Task: estimate the DFT-r2SCAN result for the 119Sn Mössbauer spectrum of Na2PbSnF6 in R3.
Answer: isomer shift (IS) at the Sn site relative to CaSnO<sub>3</sub> or SnO<sub>2</sub> 3.56 mm/s, electric quadrupole splitting at the tin nucleus 1.86 mm/s, EFG V<sub>zz</sub> (Sn) -22.4 ×10²¹ V/m² and asymmetry parameter of the electric field gradient at Sn 0.00